First-principles data

[WC] HfRh2Cu (P4/mmm): electronic density of states near the Fermi level (within about 0.2 eV) = 0.888 states/eV per atom, average v_F = 2.898 10⁵ m/s
[rVV10] thallium(I) fluoride (P4/nmm), 1.5 GPa: calculated bandgap energy = 2.62 eV
[rigid-ion Morse (force field)] Mg3ZnO4 (C2/m), +1.5% equibiaxial strain in (100): strain energy per atom = 4.513 meV/atom, mean in-plane stress (negative in compression) = 5.005 GPa
[GGA-PBEsol] K2ScTlI6 (R3): conduction-band effective mass = 1.03 m₀
[BEEF-vdW] BaSrCu2S2F2 (P4mm), +2.4% shear, axes [110] and [001]: calculated bandgap energy = 1.68 eV
[r2SCAN meta-GGA] Ta2V (I4/mmm): volume per atom = 16.5 Å3/atom
[GGA-PBEsol] CrPd4Au (Pmmm): electronic density of states near the Fermi level (within about 0.4 eV) = 1.037 states/eV per atom, spin polarisation of the electronic states near the Fermi level = 36.70 %, maximum phonon frequency at Γ (simulation cell) = 230.7 cm-1, max. atomic spin moment m_s = 2.547 Bohr magnetons
[GGA-PBEsol] LaCu (P63/mmc), in the LaIr lattice: electronic density of states near the Fermi level (within about 0.2 eV) = 1.292 states/eV per atom, Drude plasma energy ħω_p averaged over directions = 4.250 eV, free-carrier plasma energy in the ab plane = 4.490 eV, free-carrier plasma energy in the c direction = 3.724 eV, direction-averaged ρλ = 11.12 10⁻¹⁶ Ω m², ab-plane ρ × λ = 9.815 10⁻¹⁶ Ω m²
[DFT-LDA] Co3Si (Pm-3m): electronic density of states near the Fermi level (within about 0.2 eV) = 1.437 states/eV per atom, average v_F = 1.935 10⁵ m/s, spin polarisation of the electronic states near the Fermi level = -18.81 %, max. atomic spin moment m_s = 0.226 Bohr magnetons
[GGA-PBEsol] LuNi4Sn (F-43m): room-temperature resistivity = 40.8 μΩ·cm
[r2SCAN meta-GGA] HfNb5 (Cmmm), 7.5 GPa: lowest optical phonon frequency at Γ (imaginary shown as negative) = 87.92 cm-1
[HSE06 hybrid DFT] CsRb2ReO4 (I-4): calculated bandgap energy = 3.28 eV
[r2SCAN+D3(BJ)] quicklime, +0.8% [110] uniaxial strain: strain energy per atom = 0.540 meV/atom, uniaxial tensile stress (negative in compression) = 1.587 GPa
[SCAN] PdTeSe (P21/m): enthalpy of formation = -0.36 eV/atom
[TASK] BeZn3S2Se2 (Cmm2): hole eff. mass (directional harmonic avg.) = 0.480 m₀
[HSE06 hybrid DFT] YScV2O8 (I-4), +0.75% equibiaxial strain in (001): calculated minimum direct band gap = 4.125 eV
[GGA-PBEsol] Mg5NiO6 (C2/m): enthalpy of formation = -2.41 eV/atom
[WC] Zn4SeS3F4 (P1) (remark: doubtful: it includes the strain energy of another functional's geometry): enthalpy of formation = -1.28 eV/atom
[HSE06 hybrid DFT] Cd3Hg2Zn3S8 (P3m1) (remark: without LO-TO splitting): highest optical phonon frequency at Γ = 333 cm-1
[r2SCAN meta-GGA] MgCdZn2O4 (I-4m2), +1% biaxial strain in the (001) plane: relative change in the (001) interplanar spacing = -0.951 %
[MS0] CuGaW2O6 (R3), +1.6% equibiaxial strain in (0001): calculated bandgap energy = 0.00 eV
[HSE12] BaSrAg2S2Se (Cm), at 1 GPa: calculated bandgap energy = 2.20 eV
[LMBJ] TeSe2 (C2/m): calculated minimum direct band gap = 1.279 eV
[GGA-PBEsol] Na2LiTlI4 (Cmmm): volume per atom = 33.0 Å3/atom
[GGA-PBEsol] RaPbWO6 (P312): conduction-band effective mass = 0.43 m₀
[LDA (VWN)] NbNiCo4 (F-43m): magnetization M = 0.59 μ_B/atom
[WC] Y2ZnAl (Imm2): electronic density of states near the Fermi level (within about 0.2 eV) = 0.863 states/eV per atom, average v_F = 2.762 10⁵ m/s
[PET-OMat-S (machine-learned potential)] zinc blende magnesium selenide (F-43m), +3% equibiaxial strain in (001): volume per atom = 27.4 Å3/atom
[DD-RSH-CAM+SOC] Fr4Au4Se3S (Imm2): calculated bandgap energy = 3.23 eV
[WC] GaN (P42/mnm): calculated bandgap energy = 1.84 eV [experimental value: GaN (phase not stated): band gap 3.4 eV (direct, approximate)]
[HSE06 hybrid DFT] TiRhBi (F-43m): calculated minimum direct band gap = 2.006 eV, hole eff. mass (directional harmonic avg.) = 0.537 m₀
[GGA-PBEsol] CaY2Zn2Au (I4mm): volume per atom = 22.5 Å3/atom